formula  symmetry  system  functional  result
AgNi(SO4)2  P-1  (10-2) surface, ending in O over O  r2SCAN  perpendicular relaxation of the outermost oxygen atoms away from the slab's central plane -0.06 angstrom
Sr2SmSbO6  P21/c  (10-1) surface, ending in O over O and O  r2SCAN  surface energy 1.26 J/m^2